K2Sr(O2)2 (Ibam) by DD-r2SCANH with spin-orbit coupling → computed energy gap 6.87 eV
monoclinic CrBaTeO6 (C2, no. 5) by r2SCAN+U → computed energy gap 1.21 eV
hexagonal Zn3Na2KSb3 (P-6m2, no. 187) by HSEsol → computed energy gap 0.81 eV
rhombohedral ZrGeBr6 (R-3, no. 148) by HSE06+D3 → computed energy gap 2.40 eV
orthorhombic TaTlSe3 (Pnma, no. 62) by r²SCAN → computed energy gap 0.52 eV
rhombohedral ScCsSe2 (R-3m, no. 166) by GGA-PBE → computed energy gap 1.36 eV
Mg(OH)2·H2O (C2) by r2SCAN+D3 → computed energy gap 4.35 eV
NaNiF6 (R-3) by r2SCAN+U → computed energy gap 0.00 eV
tetragonal PdHgBa2O4 (P4/mmm, no. 123) by HSE06 → computed energy gap 0.73 eV
triclinic sodium lutetium tetrafluoride (NaLuF4) (P1, no. 1) by r²SCAN → computed energy gap 7.93 eV
ilmenite-type lithium metatantalate by HSE06 → computed energy gap 6.10 eV [observed: LiTaO3 (R3c): band gap = 4.7 eV]
tetragonal MnCsSb2 (I4/mmm, no. 139) by r2SCAN+rVV10 → computed energy gap 0.00 eV
orthorhombic AuHo (Cmcm, no. 63) by r²SCAN (remark: 4f levels left out) → computed energy gap 0.00 eV
trigonal Ac2Cs3Br9 (P321, no. 150) by GGA-PBE → computed energy gap 4.28 eV
Tb2FeSi2 (C2/m) by r²SCAN (remark: 4f levels left out) → computed energy gap 0.00 eV
trigonal CaSrBaP2 (P3m1, no. 156) by r2SCANh → computed energy gap 2.23 eV
orthorhombic AuCuI2 (Cmme, no. 67) by HSE06 → computed energy gap 2.14 eV
rhombohedral mercury(II) selenide (HgSe) (R-3, no. 148) by HSE06 → computed energy gap 1.18 eV [observed: HgSe (F-43m): band gap = 0.0 eV (zero-gap material)]
rhombohedral potassium hexafluoroarsenate(V) (R-3, no. 148) by HSE06 → computed energy gap 8.11 eV
trigonal Sn5Bi2Te6Se2 (P-3m1, no. 164) by r2SCAN+rVV10 → computed energy gap 0.23 eV
monoclinic MgTi2O10As2 (P2_1/c, no. 14) by DD-r2SCANH with spin-orbit coupling → computed energy gap 6.43 eV
GeSi2O6 (I-42d) by HSE06 → computed energy gap 7.03 eV
orthorhombic ThSr2Se4 (Cmmm, no. 65) by HSEsol → computed energy gap 2.95 eV
cubic PbPdRb (F-43m, no. 216) by HSE06 → computed energy gap 0.00 eV
trigonal NiRb2C2 (P-3m1, no. 164) by HSE06 → computed energy gap 1.30 eV
orthorhombic TlAuLa2 (Amm2, no. 38) by r²SCAN → computed energy gap 0.00 eV
beta2-ThNa2F6 by r2SCAN0 → computed energy gap 10.42 eV
cubic caesium hexafluorophosphate (CsPF6) (Fm-3m, no. 225) by r2SCAN0 → computed energy gap 10.65 eV
tetragonal SrTl2P4O12 (I-4, no. 82) by HSE06 → computed energy gap 5.58 eV
YMnRuO6 (P-31c) by r²SCAN → computed energy gap 1.32 eV
hexagonal ReTh2Te (P6_3/mmc, no. 194) by GGA-PBE → computed energy gap 0.00 eV
rhombohedral ThBeO3 (R-3c, no. 167) by HSE06 → computed energy gap 6.17 eV